DFT results

the InAs/AlAs₀.₃₇₅Sb₀.₆₂₅ interface (substrate: In₀.₆₄Al₀.₃₆As(001)) was studied in HSE06 + SOC, where its E_c(AlAs₀.₃₇₅Sb₀.₆₂₅) - E_c(InAs) equals 1.15 eV, its E_v(InAs) - E_v(AlAs₀.₃₇₅Sb₀.₆₂₅) equals 0.0196 eV, its computed E_g(InAs) equals 0.318 eV and its computed E_g(AlAs₀.₃₇₅Sb₀.₆₂₅) equals 1.49 eV.
Within r²SCAN+rVV10, P41212 Ti5Si4(001) on Fm-3m CaO(100) (remark: this method failed a lab check: work of separation) is found to have an ideal work of separation (W_sep) of 1.39 J m-2.
the Nb₂CS₂/1L-Sb₂Te₃ junction was studied in r²SCAN+rVV10, where its rigid work of separation equals 0.307 J m-2, its interlayer spacing at the contact equals 3.33 Å, its contact work function equals 5.69 eV and its sheet-induced vacuum level shift equals -0.700 eV.
I4/m Nb₅Se₄ (100) on F4̄3m ZnSe (110) was studied in r²SCAN+rVV10 with HSE06 band edges (remark: this method failed a lab check: a barrier's change between two metals on one substrate), where its n-type SBH equals 0.464 eV and its p-type SBH equals 1.88 eV.